Simulation summary

Within r²SCAN+rVV10, C2H4N6O2 (C2/c, #15) is found to have a ΔE_hull of 500 meV per atom, an energy of cohesion of 4.24 eV per atom and a theoretical density of 1.81 g/cm3.
Within r²SCAN+rVV10, Rb2K2P3 (Cmcm, #63) is found to have an average electron effective mass of 0.81 mₑ.
Within DFT-r2SCAN, CsPaB2O6 (Pmn21, #31) is found to have an effective hole mass parallel to b of 0.67 mₑ, a m_h* (∥ c) of 3.9 mₑ and an effective hole mass parallel to a of 14 mₑ.
LaCoC2 (P41, #76) was studied in DFT-r2SCAN, where its C 2p electron count per atom (filled states) equals 3.2 and its centre of gravity of the occupied C 2p states with respect to the Fermi energy equals -4.98 eV.
RhZn13 (C2/m) was studied in DFT-r2SCAN, where its rhodium 4d density of states at the Fermi energy per eV per rhodium atom equals 0.24 and its zinc 3d density of states at the Fermi energy per eV per zinc atom equals 0.005.
Within r²SCAN+rVV10, TlInH (P1, #1) is found to have an average volume per atom of 24 A^3/atom.
Within DFT-r2SCAN, MoPd6Cu (P4/mmm, #123) is found to have a hyperbolic bandwidth of 0.00 eV and an interband ε_2 averaged over 800–2500 nm of 66.
Within DFT-HSE06, AgSCl5 (Imma) is found to have a calculated bandgap of 1.8 eV.